α-cristobalite SiO2(101) surface with a single-silanol density of 4.9 nm⁻², reaction O-H* + SiH2I2 → O-SiH2I* + HI (first ligand exchange), surface cell area 1.63 nm²; rev-vdW-DF2//r2SCAN+rVV10 (remark: r2SCAN+rVV10 missed its lab check on barriers); activation barrier (from the adsorbed state) 0.67 eV; transition-state energy (relative to the separated reactants) 0.23 eV; reverse barrier (from the adsorbed products) 0.79 eV; overall barrier (largest rise from any state to a later one, desorption included) 0.67 eV